Within DFT-PBEsol, MgCd3Zn4O8 (Pm) (uniaxial strain ∥ [001]: +0.75%) (remark: doubtful: the gap is so narrow that the bands may be inverted) is found to have an average electron effective mass of 0.09 m0.
Within DFT-PBE, Li8SiGeO8 (Amm2) (+0.5% uniaxial strain along [010]) is found to have an average electron effective mass of 0.65 m0.
Within DFT-r2SCAN, BiNbO4 (Pnna) (+4.5% shear strain between [100] and [010]) (remark: doubtful) is found to have an average electron effective mass of 1.10 m0.
Within DFT-PBE, β-Y2Si2O7 (C2/m) (applied [010]–[100] shear of +2.25%) is found to have an average electron effective mass of 0.52 m0.
Within GFN1-xTB (tight binding), HfZrTi2S8 (Pm) ((001) in-plane biaxial strain of -3.6%, no out-of-plane cell relaxation) (remark: doubtful: it relaxed to a cell whose proportions differ from the given one's by over 8%) is found to have an average electron effective mass of 4.86 m0.
Within DFT-PBE, ordered Mg0.75Zn0.25O (R-3m) is found to have an average electron effective mass of 0.33 m0.
Ge2CO6 (C222) was studied in DFT-PBE, where its average electron effective mass equals 0.48 m0.
Within LAK, Pb3ZrSn2O9 (Cmmm) is found to have an average electron effective mass of 0.34 m0.
CsBa2AsCl2 (P-6m2) was studied in revTPSS, where its average electron effective mass equals 0.36 m0.
Within DFT-PBEsol, Zr2PtNiSn2 (R3m) is found to have an average electron effective mass of 0.84 m0.
Within DFT-PBEsol, K4BeP2 (R-3m) is found to have an average electron effective mass of 0.30 m0.
Within WC, a two-dimensional crystal of InBr is found to have an average electron effective mass of 0.28 m0.